Calculated properties

CCSD(T)//ωB97X-D3(BJ) run on gas-phase dissociative electron attachment e⁻ + PtMe2 → PtMe + CH3⁻ (remark: not checked against measurements; includes a large, rough spin-orbit shift) finished: thermochemical threshold energy at 0 K = 2.73 eV
PBEsol on r2SCAN geometries run on extra magnesium atom in porous organosilicate glass (SiCOH) with a 2:3 methyl-to-Si ratio, E_F halfway between the valence and conduction band edges (remark: not checked against measurements; the glass is a bond-switching model) finished: most stable charge state = 2 e